RPBE predicts that Al2NP (P3m1) has a cell volume per atom of 15.4 Å³ per atom.